Simulation summary

Compound, Symmetry, Functional, ΔHf [eV atom⁻¹]
Cs4Li4Cu2Ga2Se5S3, P2, r²SCAN, -1.2